Calculated properties

1. stack of α-In2Se3-type In2S3 (fourfold side up), α-In2Se3-type In2S3 (fourfold side down) and α-In2Se3-type In2S3 (fourfold side down) (bottom to top) in AcBbA BcCaB CaAbC stacking, stacking listed bottom to top, anions in uppercase: optB86b-vdW (remark: not checked against measurements; rough, as the gap is nearly or fully closed) separation of the closest atomic planes of layers 1 and 2 (numbered bottom to top) 2.954 Å, separation of the closest atomic planes of layers 2 and 3 (numbered bottom to top) 2.878 Å
2. gaseous LaFCl2, name: dichlorofluorolanthanum: PBE0-D3(BJ)//ωB97X-D3(BJ) IE_v 10.76 eV
3. a-SiO₂ with a surface OH coverage of 4.1 per nm², reaction [C4H7O2]* + HfCl4 → Cl* + [C4H7O2]HfCl3 at a full inhibitor layer of butanoic acid (bound by nPrCOOH + OH* → C4H7O2* + H2O; 3.4 per nm²), cell footprint 1.45 nm²: rev-vdW-DF2//r2SCAN+rVV10 (remark: not checked against measurements; one patch of a glass that a learned potential made; the slab has a lower form) reaction energy to the adsorbed products, relative to the separated reactants -1.05 eV
4. β-Si₃N₄(0001) with OH and NH coverages of 6.0 and 6.0 nm⁻², etch step (*N)2(*NH)SiF + HF(g) + NH3(g) → (*N)(*NH)SiF2 + *NH + NH3(g) (HF breaking the Si-N back bond (to *N), with NH3 as the proton's relay), computational cell spanning 1.50 nm² in the surface plane: HSE06-D3(BJ)//r2SCAN+rVV10 (remark: r2SCAN+rVV10 missed its lab check on barriers; the surface is metastable, as it has a lower form) activation energy Ea with respect to the adsorbed reactant state 1.15 eV, transition-state energy relative to the separated reactants -0.14 eV, reverse barrier from the adsorbed products 0.21 eV
5. 5-atom W nucleus on a Cu(100) substrate, non-reacted adsorption configuration: RPBE (remark: the same calculation in r2SCAN+rVV10 missed its lab check; rests on an intact structure that is metastable against reacting with the surface) energy of the heaped or upright form less the flat-lying form -1.17 eV
6. Rh thermal ALD on Rh(111) with RhF₆ as the precursor and NH₃ as the co-reactant, doses: 10 Pa for 2 s then 100 Pa for 10 s, with 5 s purges: a mean-field microkinetic model on rev-vdW-DF2 (worse than guessing on published processes) (remark: this model missed its lab check; saturation is unsure, as dense layers rebuild the surface; no growth of Rh; that may be false, as this functional puts deposition too far uphill) net Rh gain per ALD cycle at a substrate temperature of 200 °C 0.00 atoms/nm²
7. Pbcn-phase HfO₂ with Y substituting 6.25% of the cations, compensated by O vacancies at 1.56% of O sites, stress-free, Hf₃₀Y₂O₆₃ SQS supercell, one configuration: r2SCAN+rVV10 (remark: not checked against measurements) total energy difference with respect to the polar Pca2_1 polymorph 89.4 meV per formula unit
8. single gas-phase pair of neutral Zn and Sr atoms, lowest state found, E(AB) − E(A) − E(B): scalar-relativistic ωB97M-V (remark: not checked against measurements) interatomic potential energy U(r) at r = 0.25 Å 11531.2 eV, interatomic potential energy U(r) at r = 0.3 Å 7445.2 eV, interatomic potential energy U(r) at r = 0.35 Å 4973.4 eV, interatomic potential energy U(r) at r = 0.4 Å 3476.5 eV, interatomic potential energy U(r) at r = 0.45 Å 2482.5 eV, interatomic potential energy U(r) at r = 0.5 Å 1813.4 eV
9. hydroxylated monoclinic HfO2(-111), with 2.3 terminal OH and 2.3 bridging OH per nm², band of the skeletal bend at Hf bonded to five O (mixed with the Hf-O stretch of O bonded to C and two Hf; the lower in wavenumber of 2 such; 2 modes per cell) at the reacting site after the step O-H* + Hf(OMe)4 → O-Hf(OMe)3* + MeOH, 1.3 nm² cell: rev-vdW-DF2 (remark: such values missed their lab check in r2SCAN+rVV10; the product may have lower forms; less sure, as it couples to atoms that were held) intensity-weighted average harmonic wavenumber 325 cm^-1
10. free-standing h-BN monolayer with one B vacancy and one Ag adatom, at 2% biaxial tensile strain: r2SCAN+rVV10 (remark: this method missed its lab check) adsorption energy at the most stable site, relative to the isolated atom (positive = bound) 3.84 eV, transition-state energy relative to the isolated atom, for passage through the sheet -2.62 eV, most favorable site energy measured from bulk silver -0.67 eV, energy change on moving one Ag atom from the bulk to the transition state for crossing the sheet 0.54 eV, energy at the most stable site relative to an adatom on the pristine sheet -3.53 eV, energy of the penetration transition state referenced to the adatom on the pristine sheet -2.32 eV
11. C₂H₅* → CH₃* + CH₂* reaction on nickel-terminated δ-Ni₂Si(100) (axes b < a < c): optB88-vdW//rev-vdW-DF2 (remark: the same calculation in rev-vdW-DF2 missed its lab check) activation barrier relative to the adsorbed reactant 1.03 eV
12. 1,3-cyclohexadiene adsorbed on Ru(0001), 1.02 nm² cell, chd: 1,3-cyclohexadiene: rev-vdW-DF2 (remark: at best metastable in rev-vdW-DF2) work function of the adsorbate-covered surface at 1.0 per nm² 4.21 eV, mean Bader partial charge summed over each adsorbate, at 1.0 adsorbates per square nanometer -0.30 e